{"compound": "α-cristobalite SiO2(101) with a single-silanol density of 4.9 nm⁻²", "system": "band of the La-O stretch of O bonded to Hf and La (mixed with the skeletal bend at Hf bonded to three N and O; 2 modes per cell) at the reacting site after the step La-O-H* + Hf(NMe2)4 → La-O-Hf(NMe2)3* + HNMe2 (earlier: LaCp3 binds at O-H and loses Cp as CpH, then H2O replaces the grafted group's Cp with OH, releasing CpH (twice)), cell area 1.6 nm²", "method": "rev-vdW-DF2", "remark": "not checked against measurements; other bonds also changed, which the equation doesn't show; the product may have lower forms; less sure, as it couples to atoms that were held", "infrared intensity (per cell, field normal to the surface) [km/mol]": 8.2}
{"compound": "bare Rh(111)", "system": "C atom (bonded to 3 H and C; one of 3 alike) of intact adsorbed tBuOH, coverage 1.01 per nm²", "method": "r2SCAN ΔSCF on r2SCAN+rVV10 geometries", "remark": "its lab check passed, but had no case like this", "core-level C 1s binding energy (from the Fermi level, calibrated to one measured line) [eV]": 284.54}
{"compound": "zincblende AlP", "space_group": "F-43m, no. 216", "system": "Zn_i center, in the q = +2 charge state", "method": "DFT-r2SCAN", "on-site force constant of Zn (in any direction) [eV/Å²]": 6.3}
{"compound": "Si2H6* + I* → SiH3SiH2* + HI* at the Si-terminated (110) facet of Mo3Si with 5.9 I per nm² already preadsorbed", "system": "surface cell area 1.35 nm²", "method": "RPBE//rev-vdW-DF2", "remark": "it may split as it lands; the barrier may be too high, as the path starts above the reactants' lowest state; the layer rearranges into a higher form than its reference, and a lower one may exist", "activation barrier from the separately adsorbed reactants [eV]": 2.05}
{"compound": "theta-Al2O3", "system": "Mg_Al–Hf_Al center, charge -1, spin 1/2, on the Al site with 6 O at a mean 1.93 Å and the Al site with 6 O at a mean 1.93 Å, about C1 symmetry, nucleus: Al with 6 O at 1.80 to 1.98 Å, 3.06 Å from the atom with the most spin", "method": "DD-PBE0 on HSE06 geometries", "quadrupole coupling eQVzz/h of ²⁷Al [MHz]": -4.80, "net spin on the atom (in its Voronoi cell) [electrons]": 0.010}
{"compound": "amorphous 5:1:3 indium-gallium-zinc oxide", "system": "O atom (bonded to 2 In and 2 Zn; 3.03 Å from the defect) at an O vacancy holding one H (charge +1; as H on metal; the missing O was bonded to 2 In and 2 Zn; nearest metals Zn at 1.9 Å, Zn at 2.0 Å, In at 2.2 Å, In at 2.4 Å and Ga at 3.3 Å)", "method": "DFT-r2SCAN", "remark": "such values missed their lab check; a learned potential made the glass", "quadrupole coupling C_Q of ¹⁷O [MHz]": 2.52, "field-gradient asymmetry η": 0.29}
{"compound": "ceria (CeO2)", "system": "Ag_i center", "method": "DFT-HSE06", "remark": "a lower state may be missing; a charge may not be stable; this method missed its lab check on levels", "emission width at 300 K (electron capture at charge +2) [eV]": 0.53}
{"compound": "RuTi", "space_group": "Pm-3m", "system": "C trapped at a vacancy of Ru, C next to 1 Ru and 4 Ti", "method": "RPBE on rescaled r2SCAN geometries", "remark": "not checked against measurements", "binding energy of interstitial C to the vacancy (positive if they attract, without zero-point energy) [eV]": 0.87, "binding energy of interstitial C to the vacancy (positive if they attract, with zero-point energy from r2SCAN) [eV]": 0.88}